Calculated properties

Pd3Se4 in #12 (uniaxial strain ε = -1.5% along [100]) was studied in DFT-PBEsol, where its volume equals 18.8 Å³ per atom. Within rMS-RPBEl, Ti6CSe2 in #12 ((001) plane strained biaxially by -3.6%) is found to have a density of states within about 0.2 eV of the Fermi level of 0.600 states/eV per atom. Within MACE-MPA-0 (machine-learned potential), CuAg7 in Fm-3m is found to have an energy of formation of 0.05 eV per atom. Within LAK, SnPb4S3Se2 in #139 is found to have a hole mass (harmonic mean over directions) of 0.188 m_e. Within DFT (LDA), CoIr2Nb in #123 is found to have a density of states within about 0.2 eV of the Fermi level of 0.515 states/eV per atom and a mean Fermi velocity of 4.953 10⁵ m/s. Within TM, ScV2Si4 in I4/mmm (at 8 GPa) is found to have a density of states within about 0.2 eV of the Fermi level of 0.604 states/eV per atom. Within TM, Zn2Pb3S2Te3 in #8 is found to have a computed smallest direct gap of 0.815 eV. CuAuPtFe in #119 was studied in vdW-DF2, where its density of states within about 0.2 eV of the Fermi level equals 0.847 states/eV per atom, its mean Fermi velocity equals 2.600 10⁵ m/s, its spin polarisation near the Fermi level equals -70.06 % and its largest spin moment on one atom equals 3.056 μB.